[PBE] Rb₄SnO₄ [P1̄, No. 2]: calculated density = 4.09 g cm⁻³, formation energy ΔE_cp relative to the most competing phases = -82 meV atom⁻¹, atomization energy per atom = 3.54 eV per atom
[r2SCAN] Rb₄K₂Xe₃Te₃ [I4/mmm, No. 139]: calculated density = 3.89 g cm⁻³, formation energy ΔE_cp relative to the most competing phases = 77 meV atom⁻¹, atomization energy per atom = 1.81 eV per atom